formula, method, shortest bond from adsorbate W to surface Si [Å], shortest bond from adsorbate C to surface Si [Å], shortest bond from adsorbate O to surface Si [Å], longest W-C bond length within the adsorbate [Å], longest C-O bond length within the adsorbate [Å]
W(CO)6 adsorbed on Si-terminated t-WSi2(112), rev-vdW-DF2, 2.72, 1.85, 1.73, 2.32, 1.39